Simulation summary

At the HSE06+D3 level, Sn2GeWSe5 [Pc] shows a computed band gap of 1.25 eV.
According to HSE06 hybrid DFT, K2Y4(CN2)7 [C2/m] has a computed least direct gap of 3.74 eV.
According to HSE06, as a correction to r2SCAN+rVV10, a (201)-oriented YBiO4 surface [P4212] has an ionisation energy by HSE06 of 8.20 eV and an electron affinity by HSE06 at the most stable face of 5.59 eV.
At the r2SCAN meta-GGA level, RbCaDySe3 [P21/m] shows a formation energy of -2.10 eV per atom.